At the r2SCAN-D4/SMD//B3LYP-D4 level, aqueous-phase Ge–Si bond scission by OH⁻ in the Ge(OSiH3)(SiH3)2-SiH3 model cluster for SiGe under native oxide (3 additional explicit H₂O, etchant at 1 mol L⁻¹, associative reaction path) (remark: this method missed its lab check; in ωB97M-V/SMD it lies below a neighboring minimum, so is no barrier from that side) shows a Gibbs energy of the first transition state relative to the separated reactants (Ge-O forms and H transfer, 25 °C) of 24.2 kJ/mol.